Calculated properties

We ran GW (G0W0@HSE06) on PbMgCd4O2(OH)6F4 (Pm, no. 6) and found that its calculated band gap Eg is 3.58 eV.
We ran r²SCAN on SrTiNb2N5 (Pm, no. 6) and found that its calculated band gap Eg is 0.00 eV.
We ran r²SCAN on silver metasilicate (Aem2, no. 39) and found that its calculated band gap Eg is 0.58 eV.
When Cs2Au2CdBi2 (C2/m, no. 12) is calculated with r2SCANh, the calculated band gap Eg is 1.87 eV.
When Sr2ON2 (I41/amd) is calculated with HSE06, the calculated band gap Eg is 1.55 eV.
When Ge2O(BO3)2 (C2) is calculated with HSE06, the calculated band gap Eg is 6.35 eV.
We ran r²SCAN on Zr2Mo3O10 (P-1, no. 2) and found that its calculated band gap Eg is 0.00 eV.
When W4Zn3 (R-3m, no. 166) is calculated with r²SCAN, the calculated band gap Eg is 0.00 eV.